Calculated properties

| crystal | symmetry | functional | result |
|---|---|---|---|
| Rh₅SnB₂ | Immm | r²SCAN | ⟨V_Bader⟩(Rh) 14.9 Å³; ⟨V_Bader⟩(Sn) 16.3 Å³; ⟨V_Bader⟩(B) 6.5 Å³ |
| Ni₇Si₈ | P2/m | r²SCAN | ⟨V_Bader⟩(Ni) 11.7 Å³; ⟨V_Bader⟩(Si) 12.7 Å³ |
| CoO₂ | Cm | r²SCAN+U+rVV10 | ⟨V_Bader⟩(Co) 6.7 Å³; ⟨V_Bader⟩(O) 11.4 Å³ |
| C₉H₁₇NO₄ | P2₁ | r²SCAN+rVV10 | ⟨V_Bader⟩(C) 6.9 Å³; ⟨V_Bader⟩(H) 5.5 Å³; ⟨V_Bader⟩(O) 15.9 Å³; ⟨V_Bader⟩(N) 9.4 Å³ |
| MnGaSn₂S₅ | Cmc2₁ | r²SCAN+rVV10 | ⟨V_Bader⟩(Mn) 11.0 Å³; ⟨V_Bader⟩(Ga) 11.9 Å³; ⟨V_Bader⟩(Sn) 22.5 Å³; ⟨V_Bader⟩(S) 25.6 Å³ |
| La₄Ir | I4₁/amd | r²SCAN | ⟨V_Bader⟩(La) 35.5 Å³; ⟨V_Bader⟩(Ir) 34.4 Å³ |
| AgIn2Ga5 | P21/m | r²SCAN | ⟨V_Bader⟩(Ag) 22.7 Å³; ⟨V_Bader⟩(In) 23.3 Å³; ⟨V_Bader⟩(Ga) 18.8 Å³ |
| Ca₆Au₂N | P2₁/c | r²SCAN | ⟨V_Bader⟩(Ca) 17.7 Å³; ⟨V_Bader⟩(Au) 59.7 Å³; ⟨V_Bader⟩(N) 20.8 Å³ |
| Sr₂CaAu₄Sn₃ | P4̄m2 | r²SCAN | ⟨V_Bader⟩(Sr) 21.0 Å³; ⟨V_Bader⟩(Ca) 14.3 Å³; ⟨V_Bader⟩(Au) 30.9 Å³; ⟨V_Bader⟩(Sn) 26.7 Å³ |
| Ca₅Pt₃ | I4/mcm | r²SCAN | ⟨V_Bader⟩(Ca) 14.8 Å³; ⟨V_Bader⟩(Pt) 39.9 Å³ |
| Ba₂ZnF₇ | C2/c | r²SCAN | ⟨V_Bader⟩(Ba) 23.4 Å³; ⟨V_Bader⟩(Zn) 8.7 Å³; ⟨V_Bader⟩(F) 14.5 Å³ |
| Rb₃AcBi₂S₆ | C2/m | r²SCAN+rVV10 | ⟨V_Bader⟩(Rb) 28.1 Å³; ⟨V_Bader⟩(Bi) 22.7 Å³; ⟨V_Bader⟩(Ac) 25.0 Å³; ⟨V_Bader⟩(S) 33.6 Å³ |
| C₂H₈NO₅P | P2₁/c | r²SCAN+rVV10 | ⟨V_Bader⟩(C) 7.6 Å³; ⟨V_Bader⟩(H) 3.1 Å³; ⟨V_Bader⟩(P) 3.5 Å³; ⟨V_Bader⟩(O) 17.0 Å³; ⟨V_Bader⟩(N) 15.9 Å³ |
| Ti₂AgAl₃ | R3̄m | r²SCAN | ⟨V_Bader⟩(Ti) 13.4 Å³; ⟨V_Bader⟩(Ag) 26.7 Å³; ⟨V_Bader⟩(Al) 14.7 Å³ |
| BaScMgBi₂ | I4̄m2 | r²SCAN+rVV10 | ⟨V_Bader⟩(Ba) 31.2 Å³; ⟨V_Bader⟩(Sc) 15.1 Å³; ⟨V_Bader⟩(Mg) 8.3 Å³; ⟨V_Bader⟩(Bi) 52.6 Å³ |
| JBW-type SiO₂ | - | r²SCAN | ⟨V_Bader⟩(Si) 2.7 Å³; ⟨V_Bader⟩(O) 18.5 Å³ |
| Zr₂Ru₃Ga₂ | C2/m | r²SCAN | ⟨V_Bader⟩(Zr) 13.1 Å³; ⟨V_Bader⟩(Ru) 19.7 Å³; ⟨V_Bader⟩(Ga) 14.5 Å³ |
| LiCaBi | Pnma | r²SCAN+rVV10 | ⟨V_Bader⟩(Li) 3.9 Å³; ⟨V_Bader⟩(Ca) 15.9 Å³; ⟨V_Bader⟩(Bi) 57.0 Å³ |
| Cs3AlGe2O7 | C2/c | r²SCAN | ⟨V_Bader⟩(Cs) 35.7 Å³; ⟨V_Bader⟩(Al) 3.5 Å³; ⟨V_Bader⟩(Ge) 7.9 Å³; ⟨V_Bader⟩(O) 18.0 Å³ |
| Ba₂Y₃Se₆ | C2/m | r²SCAN+rVV10 | ⟨V_Bader⟩(Ba) 28.1 Å³; ⟨V_Bader⟩(Y) 15.6 Å³; ⟨V_Bader⟩(Se) 38.3 Å³ |
| Tl₄VCl₇ | C2/m | r²SCAN+U+rVV10 | ⟨V_Bader⟩(Tl) 30.4 Å³; ⟨V_Bader⟩(V) 9.4 Å³; ⟨V_Bader⟩(Cl) 30.0 Å³ |
| BaNi₂SnSb | P4/nmm | r²SCAN | ⟨V_Bader⟩(Ba) 24.7 Å³; ⟨V_Bader⟩(Ni) 16.8 Å³; ⟨V_Bader⟩(Sn) 24.0 Å³; ⟨V_Bader⟩(Sb) 27.1 Å³ |
| CaLaAsTe | R3m | r²SCAN+rVV10 | ⟨V_Bader⟩(Ca) 14.7 Å³; ⟨V_Bader⟩(La) 23.2 Å³; ⟨V_Bader⟩(As) 39.3 Å³; ⟨V_Bader⟩(Te) 45.9 Å³ |
| Sr₁₀Mg₅W₄MoO₃₀ | P1̄ | r²SCAN | ⟨V_Bader⟩(Sr) 15.8 Å³; ⟨V_Bader⟩(Mg) 4.4 Å³; ⟨V_Bader⟩(W) 8.3 Å³; ⟨V_Bader⟩(Mo) 8.2 Å³; ⟨V_Bader⟩(O) 13.2 Å³ |
| BaNiF4 | Cmc21 | r²SCAN+U | ⟨V_Bader⟩(Ba) 23.2 Å³; ⟨V_Bader⟩(Ni) 8.8 Å³; ⟨V_Bader⟩(F) 13.9 Å³ |
| Nb₂OTe₄Cl₁₀ | P1̄ | r²SCAN+rVV10 | ⟨V_Bader⟩(Nb) 10.4 Å³; ⟨V_Bader⟩(O) 13.9 Å³; ⟨V_Bader⟩(Te) 34.4 Å³; ⟨V_Bader⟩(Cl) 29.2 Å³ |
| PdGa2 | Cmce | r²SCAN | ⟨V_Bader⟩(Pd) 19.3 Å³; ⟨V_Bader⟩(Ga) 15.5 Å³ |
| C₈H₅BrO₃ | P2₁/c | r²SCAN+rVV10 | ⟨V_Bader⟩(C) 8.9 Å³; ⟨V_Bader⟩(H) 5.0 Å³; ⟨V_Bader⟩(O) 16.8 Å³; ⟨V_Bader⟩(Br) 33.7 Å³ |
| La2Ni3CuSn4 | P-4m2 | r²SCAN | ⟨V_Bader⟩(La) 22.6 Å³; ⟨V_Bader⟩(Ni) 17.0 Å³; ⟨V_Bader⟩(Cu) 16.3 Å³; ⟨V_Bader⟩(Sn) 23.3 Å³ |
| Hf₃AuC | Cmcm | r²SCAN | ⟨V_Bader⟩(Hf) 14.8 Å³; ⟨V_Bader⟩(Au) 28.1 Å³; ⟨V_Bader⟩(C) 14.5 Å³ |
| Mn₂O₃F | Amm2 | r²SCAN+U | ⟨V_Bader⟩(Mn) 7.3 Å³; ⟨V_Bader⟩(O) 12.0 Å³; ⟨V_Bader⟩(F) 11.6 Å³ |
| Cs₂KAu₃As₂ | R3̄m | r²SCAN+rVV10 | ⟨V_Bader⟩(Cs) 36.0 Å³; ⟨V_Bader⟩(K) 26.2 Å³; ⟨V_Bader⟩(Au) 29.3 Å³; ⟨V_Bader⟩(As) 33.2 Å³ |